Calculated properties

* MoCo3Ni4 in I4/mmm, (100) surface, 3.5 Å film: DFT (r2SCAN) workfunction 4.64 eV
* Cs2MgI4 in I4/mmm, #139, V_Cs[0], 35-atom cell, from the pure elements: PET-OMat-S (machine-learned potential) E_form 3.23 eV
* SrSn2Te3 in Pmc21: DFT (r2SCAN) unit-cell edge length a 4.354 Å, b-axis lattice constant 11.89 Å, unit cell dimension c 7.979 Å
* Cd5S4Te in I-4m2, (100) surface, 8.5 Å film: hybrid DFT (HSE06) nearest-neighbor distance averaged over all atoms 2.522 Å, slab thickness between the outermost nuclei 7.633 Å, minimum interatomic distance 2.477 Å
* ZrNbSnS6 in P3m1, #156: HSE06+D3(BJ) electronic DOS in a window of about ±0.4 eV centered on the Fermi energy 0.192 states/eV per atom
* Cu2SbTe3 in Cc, #9, Co_Cu (site 1 of 2), 1 in 12: DFT (r2SCAN) substitutional energy 0.70 eV
* LaInPo2 in Amm2, #38: DFT (r2SCAN) unit-cell edge length a 4.773 Å, b-axis lattice constant 4.562 Å, unit cell dimension c 12.41 Å
* RuAgF6 in P-31c, #163: DFT-PBEsol max. atomic spin moment m_s 1.664 μB
* Pd2P in Cmc21, #36, Te_P (9-fold site), 25% Te: BEEF-vdW electronic DOS in a window of about ±0.4 eV centered on the Fermi energy 0.357 states/eV per atom
* Ni3CuAl4 in Pmmm: DFT (r2SCAN) unit-cell edge length a 2.888 Å, b-axis lattice constant 4.077 Å, unit cell dimension c 8.154 Å
* Be3Nb in R-3m, #166, V_Be[0] (site 3 of 3), 48-atom cell: hybrid DFT (HSE06) electronic DOS in a window of about ±0.4 eV centered on the Fermi energy 0.253 states/eV per atom
* InAl2P2Sb in Imm2, #44, (100)-oriented surface, 12.3 Å film: DFT (LDA) conduction band minimum below the vacuum level 4.49 eV
* TiTa2Te4 in C2/m, (110) surface, 10.4 Å film: optPBE-vdW theoretical E_g 0.00 eV
* Zr2ZnGa in Fmmm: MACE-MPA-0 (machine-learned potential) (remark: doubtful) average volume per atom 18.7 Å³/atom
* BaSrMnO4 in I4mm, #107, Fe_Mn, 1 in 4: DD-RSH-CAM theoretical largest gap near E_F 1.433 eV, theoretical occupied-unoccupied gap 1.433 eV, net spin magnetic moment per cell 1 μB, max. atomic spin moment m_s 3.994 μB
* SrPt2Ge in P63/mmc, #194, (10-10)-oriented surface, 11.3 Å film: DFT (r2SCAN) electronic DOS in a window of about ±0.2 eV centered on the Fermi energy 0.425 states/eV per atom
* Hf2Ta2AlC3 in P63/mmc, #194: r2SCAN+SOC electronic DOS in a window of about ±0.4 eV centered on the Fermi energy 0.243 states/eV per atom
* Nb2O5 in C2/m, Cr substituting for Nb, 1 in 8: hybrid DFT (HSE06) unit-cell edge length a 8.393 Å, b-axis lattice constant 6.542 Å, unit cell dimension c 5.658 Å, doped-site bond distance d_avg, averaged over the 5 nearest neighbours 1.780 Å, change in average atomic volume -3.209 %
* NiNbP2 in P63/mmc, #194, (11-20)-oriented surface, 8.4 Å film: DFT (r2SCAN) nearest-neighbor distance averaged over all atoms 2.281 Å, slab thickness between the outermost nuclei 6.814 Å, minimum interatomic distance 2.166 Å
* La2Ir3PdSi4 in P-4m2, #115, V_Si[0] (site 1 of 3), 30-atom cell, from the pure elements: PET-OMAD-S (machine-learned potential) E_form 2.07 eV
* BaLa8Ir4 in C2/m, #12: DFT-PBEsol unit-cell edge length a 20.27 Å, b-axis lattice constant 4.248 Å, unit cell dimension c 13.77 Å, theoretical density 7.557 g/cc, nearest-neighbor distance averaged over all atoms 2.948 Å, lattice parameter β (conventional cell) 131.6 degrees
* Ag2In5Sn in Cm, #8, (010)-oriented surface, 4.8 Å film: MACE-MPA-0 (machine-learned potential) surface formation energy 0.42 J m-2
* MgLaNO in Pca21, #29: r2SCAN+D3(BJ)-ATM average volume per atom 15.5 Å³/atom
* CoIrRu16 in C2/m, #12: DFT-PBEsol electronic DOS in a window of about ±0.4 eV centered on the Fermi energy 1.057 states/eV per atom, mixing enthalpy with respect to I4/mmm IrRu8 and I4/mmm CoRu8 2.022 meV per atom